the rock-salt TiC(001) / bcc W(110) junction, listed from the bottom up, matched at 5:7 surface cells, strained by up to 1.8%, each crystal's close-packed rows turned from the last one's by 9° / r2SCAN (remark: an idealized interface) / net Bader charge per area of the lower TiC -2.3 e/nm² / net Bader charge per area of the upper W 2.3 e/nm²